r2SCAN with HSE06's shift predicts that amorphous Nb0.67Ti0.25W0.08O2.415 (remark: a learned potential made the glass) has a calculated Tauc gap of 4.07 eV and a refractive index at 633 nm of 2.242. r2SCAN with HSE06's shift predicts that amorphous Al70Sr30 oxide (remark: a learned potential made the glass) has a calculated Tauc gap of 5.30 eV and a refractive index at 633 nm of 1.681. r2SCAN+rVV10 predicts that amorphous HfZrAlOxNy (Hf:Zr:Al = 75:19:6, O:N = 50:50) (remark: a learned potential made the glass) has a density of 8.905 g/cm³, a Young's modulus of 164 GPa, a mean coordination of the cations of 5.82, a mean bond length of 2.134 Å and a formation energy of -2.65 eV/atom. r2SCAN+rVV10 gives amorphous Zn0.5Hf0.3Ga0.2O1.4 (remark: a learned potential made the glass) a density of 6.866 g/cm³, a Young's modulus of 104 GPa, a mean coordination of the cations of 4.83, a mean bond length of 2.007 Å and a formation energy of -2.44 eV/atom. a learned potential gives amorphous Sb0.17Se0.83 a density of 4.635 g/cm³ and a number density of 32.37 atoms/nm³. r²SCAN predicts that amorphous In0.65Ga0.35Ox (remark: a learned potential made the glass) has a static dielectric constant of 14.6. r²SCAN gives amorphous Si0.82Mg0.12Al0.06O1.85 (remark: a learned potential made the glass) a static dielectric constant of 4.35. r²SCAN predicts that amorphous Sn80Ge14Zn6 oxide (remark: a learned potential made the glass) has a static dielectric constant of 13.4. r2SCAN+rVV10 gives amorphous Hf72Al28 oxynitride with 50% N (remark: a learned potential made the glass) a density of 8.497 g/cm³, a Young's modulus of 171 GPa, a mean coordination of the cations of 5.38, a mean bond length of 2.069 Å and a formation energy of -2.57 eV/atom. r2SCAN with HSE06's shift predicts that amorphous Ge0.45Te0.39Se0.16 (remark: a learned potential made the glass) has a refractive index at 1550 nm of 4.233. r²SCAN predicts that a-Sn<sub>0.46</sub>Ga<sub>0.35</sub>In<sub>0.19</sub>O<sub>x</sub> (remark: a learned potential made the glass) has a static dielectric constant of 14.4. r²SCAN predicts that amorphous Si0.39Al0.31B0.2Na0.1O1.595 (remark: a learned potential made the glass) has a static dielectric constant of 4.77. r²SCAN predicts that amorphous HfLaZrOxNy (Hf:La:Zr = 40:36:24, O:N = 50:50) (remark: a learned potential made the glass) has a static dielectric constant of 26.5. r2SCAN with HSE06's shift gives amorphous Si0.62Al0.28Mg0.1O1.76 (remark: a learned potential made the glass) a calculated Tauc gap of 6.38 eV and a refractive index at 633 nm of 1.549. r2SCAN with HSE06's shift gives amorphous Si0.54Ca0.35Al0.11O1.595 (remark: a learned potential made the glass) a calculated Tauc gap of 6.36 eV and a refractive index at 633 nm of 1.605. r2SCAN with HSE06's shift predicts that amorphous Ti0.81Hf0.11Bi0.08O1.96 (remark: a learned potential made the glass) has a calculated Tauc gap of 3.94 eV and a refractive index at 633 nm of 2.408. r2SCAN with HSE06's shift predicts that amorphous As0.32Te0.1Se0.58 (remark: a learned potential made the glass; this method failed a lab check: Tauc gap, between like materials) has a calculated Tauc gap of 1.24 eV. r²SCAN predicts that amorphous Ta74Te26 oxide (remark: a learned potential made the glass) has a static dielectric constant of 19.7. r2SCAN with HSE06's shift gives amorphous Sn0.06Ge0.2Sb0.31Te0.43 (remark: a learned potential made the glass; this method failed a lab check: Tauc gap, between like materials) a calculated Tauc gap of 0.374 eV. r²SCAN predicts that amorphous HfSiOxNy (Hf:Si = 56:44, O:N = 65:35) (remark: a learned potential made the glass) has a static dielectric constant of 12.8. r2SCAN with HSE06's shift predicts that amorphous Zn0.53Sn0.25Ga0.15In0.07O1.36 (remark: a learned potential made the glass) has a refractive index at 633 nm of 2.054. r2SCAN with HSE06's shift predicts that amorphous Hf0.71Si0.17Al0.12O1.94 (remark: a learned potential made the glass) has a calculated Tauc gap of 5.65 eV and a refractive index at 633 nm of 1.950. r2SCAN with HSE06's shift gives amorphous Ge0.31As0.26P0.12Se0.31 (remark: a learned potential made the glass) a refractive index at 1550 nm of 3.697. r2SCAN+rVV10 predicts that amorphous Sb48Ge13Se39 (remark: a learned potential made the glass) has a density of 5.482 g/cm³, a Young's modulus of 26.5 GPa, a mean coordination of 2.84, a mean bond length of 2.682 Å and a formation energy of -0.0577 eV/atom. r2SCAN with HSE06's shift gives amorphous Ge0.05As0.17Te0.29Se0.49 (remark: a learned potential made the glass) a refractive index at 1550 nm of 3.245. r²SCAN gives amorphous AlHfOxNy (Al:Hf = 73:27, O:N = 53:47) (remark: a learned potential made the glass) a static dielectric constant of 13.7. r2SCAN+rVV10 predicts that amorphous Zn0.75W0.14Sn0.11O1.39 (remark: a learned potential made the glass) has a density of 6.315 g/cm³, a Young's modulus of 95.5 GPa, a mean coordination of the cations of 4.73, a mean bond length of 1.985 Å and a formation energy of -1.77 eV/atom. r2SCAN with HSE06's shift predicts that amorphous As–S (50 at.% As and 50 at.% S) (remark: a learned potential made the glass; this method failed a lab check: Tauc gap, between like materials) has a calculated Tauc gap of 1.78 eV. r²SCAN predicts that amorphous Si0.59B0.41O1.795 (remark: a learned potential made the glass) has a static dielectric constant of 3.67. r2SCAN+rVV10 predicts that amorphous AlSiBOxNy (Al:Si:B = 54:28:18, O:N = 81:19) (remark: a learned potential made the glass) has a density of 2.742 g/cm³, a Young's modulus of 124 GPa, a mean coordination of the cations of 4.01, a mean bond length of 1.717 Å and a formation energy of -2.61 eV/atom. r2SCAN+rVV10 gives amorphous Si–C–N (46 at.% Si, 15 at.% C and 39 at.% N, mass density 2.972 g cm⁻³) (remark: a learned potential made the glass) a Young's modulus of 279 GPa, a mean bond length of 1.823 Å, a formation energy of -0.666 eV/atom and a pressure of -6.1 GPa. r2SCAN with HSE06's shift gives amorphous Zr0.76Ba0.17Ti0.07O1.83 (remark: a learned potential made the glass) a calculated Tauc gap of 4.84 eV and a refractive index at 633 nm of 2.111.